First-principles data

* RuAl2 (I4/mmm): DFT-r2SCAN lattice parameter along the a axis 3.123 angstrom, c lattice constant 8.441 angstrom
* NbTiZr₄N₆ (#156), neutral zirconium-on-niobium antisite defect (ZrNb), relative to the pure elements, supercell of 48 atoms: DFT-HSE06 (remark: doubtful: it includes the strain energy of another functional's geometry) formation energy E_f -1.8 eV